{"formula": "Fe1 O6 Pb2 Sb1", "sg": "P4/mmm, tetragonal", "case": "at p = 4 GPa", "xc": "r2SCAN", "calculated energy band gap [eV]": 0.16}
{"formula": "Sn2ZrTe4Se2", "case": "sheet", "xc": "rSCAN", "vacuum work function [eV]": 5.50}
{"formula": "Mn1 Si1 Ta1", "sg": "P-62m, hexagonal", "xc": "PET-OMat-S (machine-learned potential)", "atomic volume [Å³ per atom]": 13.8}
{"formula": "Ga1 In1 Se2", "sg": "P-6m2, hexagonal", "xc": "vdW-DF-cx", "calculated E_g^dir [eV]": 0.415}
{"formula": "Al1 As1 In1 Sb1", "sg": "Pm, monoclinic", "xc": "r2SCAN", "density [g/cm3]": 4.881, "nearest-neighbor distance averaged over all atoms [Å]": 2.580, "lattice constant a [Å]": 7.508, "unit-cell edge length b [Å]": 4.328, "lattice parameter c [Å]": 7.522, "conventional unit cell angle β [°]": 109.6}
{"formula": "molybdenum trisulfide", "case": "isolated sheet", "xc": "LAK", "ionization potential [eV]": 6.89}
{"formula": "Al8 Ca1 La1", "sg": "Cmmm, orthorhombic", "xc": "PBE", "ΔH_f [eV per atom]": -0.27}
{"formula": "K6MnO4", "sg": "P63mc", "case": "spins ferromagnetic", "xc": "PBEsol", "atomic volume [Å³ per atom]": 18.3}